formula & symmetry & functional & result \\
\hline
monoclinic K₂USnTe₄ & P2/m, No. 10 & HSE06 hybrid DFT & calculated lowest direct bandgap 1.23 eV \\
C11H14OS & P-1 & r2SCAN+rVV10 & occupation n_3p per S atom 4.0; occupied S 3p band center relative to the valence band maximum -3.00 eV \\
Ba2CaCuMo2F14 & C2/c & r2SCAN+U & atomic volume 14 A^3/atom \\
monoclinic Ca₄RhSb & C2/c, No. 15 & r2SCAN meta-GGA & total DOS at the Fermi energy calculated with SOC 0.36 per eV per atom \\
monoclinic LaTaSe₃ & C2/m, No. 12 & r2SCAN meta-GGA & mean Bader charge on lanthanum atoms 1.74 e; mean Bader charge on tantalum atoms 1.46 e; mean Bader charge on selenium atoms -1.07 e \\
orthorhombic Li₅MnBr₈ & Cmmm, No. 65 & r2SCAN+U & hole effective mass along the b axis 9.4 m_0; c-axis hole effective mass 12 m_0; effective hole mass parallel to a 19 m_0 \\
tetragonal Ca₂Rh₄GeP₃ & P4̄m2, No. 115 & r2SCAN meta-GGA & resistivity × MFP, worst axis 55.7 ×10⁻¹⁶ Ω m² \\
rhombohedral NiPd & R3̄m, No. 166 & r2SCAN meta-GGA & L* (CIELAB colour) 87; CIE 1976 a* coordinate 0.00; color parameter b* 4; C* value in CIELAB color space 4 \\
Ca3LaY2Te6 & C2/m & r2SCAN+rVV10 & ε′(633 nm) 2.8; imaginary part of the dielectric constant at a wavelength of 633 nm 1.9 \\
monoclinic BaCoTe₂O₈ & C2/m, No. 12 & r2SCAN+U & Co-projected spin moment magnitude from a calculation with spin-orbit coupling 2.58 μ_B \\
tetragonal Cs₂NbI₄Cl₂ & I4/mmm, No. 139 & r2SCAN+rVV10 & Vzz at the Cl nucleus 4.77 ×10²¹ V/m²; asymmetry parameter of the electric field gradient at Cl 0.00; Cl quadrupolar coupling constant CQ (absolute value) 9.41 MHz; Cl NQR frequency ν_NQR (highest line) 4.71 MHz \\
ScMg2ZrAg2Au2 & P-4m2 & r2SCAN meta-GGA & atomic volume 19 A^3/atom \\